Computed values

CuAlSeS [I212121], (101) surface by r2SCAN+rVV10 -> electron affinity by the slab's functional 3.70 eV, ionisation energy by the slab's functional 5.53 eV